Calculated properties

At the SG4 level, V6ZnHgN (I4/mmm, No. 139) (remark: doubtful: it includes the strain energy of another functional's geometry) shows an enthalpy of mixing ΔH_mix from the P4/mmm end members V6Zn2N and V6Hg2N of 5.656 meV atom⁻¹.